Calculated properties

With r²SCAN+D4, we obtain for hafnium disulphide [No. 186] (species: O2) an energy given off on taking up O2 of 6.48 eV per molecule and a mass that the first step takes up as O2 of 3.3 %.